Computed values

We ran r²SCAN0 on Ca2HfO4 [Pbam] and found that its clamped-ion dielectric permittivity ε(∞) is 3.39, its lowest optical phonon frequency at Γ is 82 1/cm and its highest zone-centre vibrational frequency including the LO shift is 687 1/cm.